compound  space group  system  theory  remark  ionization potential [eV]  experimental value
Al₆P₂As₃Sb(010) slab  Cm, no. 8  12.1 Å thin film  r²SCAN  -  5.48  -
GeSiO4  P-421m  (100) surface, 4.4 Å film  HSE06@PBE  -  9.25  -
ordered Sc₀.₆In₀.₄N(110) slab  I4/mmm, no. 139  4.6 Å thin film  GGA-PBE  -  4.08  -
Ga₂AlAsSb₂(11-20) slab  P3m1, no. 156  6.4 Å thin film  HSE  -  5.29  -
BN  Fmm2, no. 42  2D sheet, 4-layer stack  GGA-PBE  -  5.69  -
Sn(0001) slab  P6₃/mmc, no. 194  hydrogen-terminated film, 3.8 Å thick  GGA-PBE  -  4.98  -
TiO₂(010) slab  Pnma, no. 62  3.8 Å thin film  HSE03  -  8.74  TiO2 (anatase, I41/amd): ionisation energy 7.3 eV (valence band maximum relative to vacuum)
CrTaO₄(110) slab  I4₁md, no. 109  4.6 Å thin film  r²SCAN  -  6.55  -
PbSiGe2  R3m  (11-20) surface, 4.2 Å film  GGA-PBE  -  4.61  -
As₂Se₃  C2/m, no. 12  2D sheet, 1-layer  PBEsol+D3  -  5.08  -
InAlP2  Pmc21  (010) surface, 6.9 Å film  HSE06@PBE  doubtful: the step to a band edge, which was taken from another method's bands, may not hold here  5.86  -
ordered Ge₀.₂₅Si₀.₇₅(11-20) slab  R3m, no. 160  hydrogen-terminated film, 7.8 Å thick  GGA-PBEsol  -  4.63  -